Simulation summary

TM predicts that ZrTaVMoS8 [Pmm2] has a magnetization M of 0.09 Bohr magnetons per atom.
HSE06+D3(BJ) gives V2ReS4Se2 [P3m1] a magnetization M of 0.33 Bohr magnetons per atom.
LDA+SOC predicts that CoPt5 intermetallic [C2/m] (at 16 GPa) has a magnetization M of 0.46 Bohr magnetons per atom.
BEEF-vdW gives the chromium titanium hafnium nitride Cr2Ti3Hf2N7 [R3m] a magnetization M of 0.30 Bohr magnetons per atom.
DFT-LDA predicts that Fe2BiSbO8 [Immm] has a magnetization M of 0.00 Bohr magnetons per atom.
GGA-PBEsol predicts that the titanium iridium oxide TiIrO3 [R-3m] has a magnetization M of 0.15 Bohr magnetons per atom.
HSE12s gives FeAlO4 [I41md] a magnetization M of 0.00 Bohr magnetons per atom.
PBEsol+SOC gives the magnesium zirconium manganese nitride Mg2ZrMnN4 [P2/m] a magnetization M of 0.38 Bohr magnetons per atom.